Calculations on a (100) slab of orthorhombic Ti2Al (space group No. 62) (10.2 Å film) with EAM (force field) yield a surface energy of 1.26 J/m².
Calculations on a (100) slab of monoclinic Fe3Ir8 (space group No. 12) (4.1 Å film) with DFT (PBEsol) yield a mean distance to the nearest neighbour of 2.477 Å, a distance between the film's outermost nuclei of 3.310 Å and a shortest distance between two atoms of 2.434 Å.
Calculations on a neutral vacancy on the Au sublattice in trigonal HfNiAuAl (space group No. 164) (32-atom cell) with optB88-vdW yield a density of states within about 0.4 eV of the Fermi level of 0.513 states/eV per atom.
Calculations on a (100) slab of monoclinic PtPd6Ag2 (space group No. 12) (4.1 Å film) with DFT (r2SCAN) yield a density of states within about 0.2 eV of the Fermi level of 1.944 states/eV per atom.
Calculations on monoclinic MgZnGa4Se6Te2 (space group No. 5) with DFT (PBEsol) yield a formation energy of -0.58 eV per atom.
With DFT (PBEsol), we obtain for a neutral interstitial O atom in tetragonal MgMnAu14 (space group No. 123) (32-atom cell) (remark: doubtful: the result may have an error that comes from the set-up or the analysis) a largest spin moment on one atom of 4.059 μB.
Calculations on CaO3 (space group Aea2) with hybrid DFT (HSE06) yield a formation energy of -1.45 eV per atom.
Calculations on a Nb-on-Sn substitution in monoclinic ZrTi2SnS8 (space group No. 10) (1 in 4) with r2SCAN+D3(BJ) yield a lattice constant a of 6.125 Å, a lattice constant b of 3.546 Å, a lattice constant c of 11.57 Å, a mean distance from the doped site to its 6 nearest neighbours of 2.461 Å and a change in volume per atom of -0.847 %.
With DFT (r2SCAN), we obtain for a neutral vacancy on the O sublattice in trigonal SrCuTeO6 (space group No. 149) (27-atom cell) a mean outward shift of the defect site's first shell of neighbours of 0.171 Å and a largest shift of a host atom of 0.364 Å.
Calculations on a (100) slab of monoclinic TaIrO4 (space group No. 12) (11.9 Å film) with OFR2 (remark: doubtful: it includes the strain energy of another functional's geometry) yield a surface energy of 1.57 J/m².
Calculations on a neutral Hg vacancy in Ag2HgI4 (space group I-4) (35-atom cell, from the pure elements) with DFT (PBEsol) yield a formation energy of 1.84 eV.
Calculations on a (11-20) slab of trigonal TiNbMo (space group No. 156) (6.7 Å film) with DFT (PBEsol) yield a density of states within about 0.2 eV of the Fermi level of 1.290 states/eV per atom.
Calculations on a sheet of AsP (space group P3m1) (1 layer) with DFT (r2SCAN) (remark: doubtful) yield an ionization potential of 6.37 eV.
With DFT (r2SCAN), we obtain for a Br-on-S substitution (next to 2 Sn and 1 Zr) in monoclinic ZrSn3S4Se4 (space group No. 12) (1 in 8) a calculated widest gap near the Fermi level of 0.373 eV and a calculated gap between filled and empty levels of 0.000 eV.
Calculations on a (010) slab of orthorhombic Ba3Pd2Ga2 (space group No. 71) (9.8 Å film) with DFT (r2SCAN) yield a work function of 2.52 eV.
Calculations on rhombohedral Zr3ON (space group No. 161) with MACE-MPA-0 (machine-learned potential) yield a bulk modulus of 200 GPa.
With mBEEF, we obtain for monoclinic PdAu5 (space group No. 10) a density of states within about 0.4 eV of the Fermi level of 0.293 states/eV per atom.
With DFT (r2SCAN), we obtain for a neutral vacancy on the Co sublattice (4-fold site) in tetragonal Co9B2Si4 (space group No. 121) (30-atom cell) a mean outward shift of the defect site's first shell of neighbours of -0.110 Å and a largest shift of a host atom of 0.186 Å.
With WC, we obtain for tetragonal Rh2AgZn3 (space group No. 123) a density of states within about 0.2 eV of the Fermi level of 0.256 states/eV per atom.
With r2SCAN+D3(BJ)-ATM, we obtain for a (110) slab of tetragonal ordered Sr2.5Ca0.5Zn2 (space group No. 123) (5.4 Å film) a surface energy of 0.59 J/m².
With PET-OMAD-S (machine-learned potential), we obtain for tetragonal Mg2Zn2Al (space group No. 127) a bulk modulus of 57 GPa.
Calculations on a neutral vacancy on the Ti sublattice in monoclinic Cr2TiO4 (space group No. 15) (28-atom cell) with DFT (r2SCAN) yield a net spin moment of the cell of 0.000 μB and a largest spin moment on one atom of 3.025 μB.
With BEEF-vdW, we obtain for a (010) slab of monoclinic ordered ZnS0.25Se0.75 (space group No. 8) (9.8 Å film) an electron affinity of 4.11 eV.
Calculations on Ba2PtPd (space group P21/m) with PET-OMat-S (machine-learned potential) yield a volume of 31.1 Å³ per atom.
Calculations on a (110) slab of cubic KNa2P (space group No. 225) (10.1 Å film) with SCAN+rVV10 (remark: doubtful: it includes the strain energy of another functional's geometry) yield a surface energy of 0.49 J/m².
Calculations on a sheet of CaOBr (space group C2/m) (2 layers) with DFT (PBEsol) yield an electron affinity of 4.41 eV.
Calculations on a (110) slab of orthorhombic Ca3PbH2 (space group No. 63) (20.8 Å film) with hybrid DFT (HSE06) yield a calculated smallest direct gap of 0.461 eV.
Calculations on a W-on-Sn substitution in fluorite-type PtSn2 (1 in 16) with DFT (PBEsol) (remark: doubtful) yield a substitution energy of 2.42 eV.
Calculations on MoNi2Si3 (space group Pmc21) with DFT (PBEsol) yield a density of states within about 0.4 eV of the Fermi level of 0.255 states/eV per atom.
Calculations on a (010) slab of orthorhombic ScAgTe2O8 (space group No. 65) (10.7 Å film) with DFT (PBEsol) yield a work function of 5.85 eV.
With PBE0, we obtain for rhombohedral Ga4BiSb3S8 (space group No. 166) (remark: doubtful: it includes the strain energy of another functional's geometry) an energy of mixing from GaBiS2 and GaSbS2 in the R-3m structure of 1.256 meV/atom.
Calculations on a vanadium-on-Hf substitution (site 2 of 2) in rhombohedral Hf5NbN6 (space group No. 155) (1 in 20) with DFT (r2SCAN) yield a density of states within about 0.4 eV of the Fermi level of 0.295 states/eV per atom.